PBEsol on HSE06 geometries predicts that the divacancy (VSi–VSi) in Si (charge +1, spin 1/2, about C2h symmetry, nucleus: Si with 4 Si at 2.35 to 2.38 Å, 3.81 Å from the atom with the most spin, mean of 4 alike) (remark: the ground state is unsure; not the lowest state that a search found; the isotropic part lacks core polarization) has an isotropic HFCC of ²⁹Si of -11.5 MHz and an anisotropic part b of the silicon-29 hyperfine interaction (where A∥ = a + 2b) of -1.53 MHz.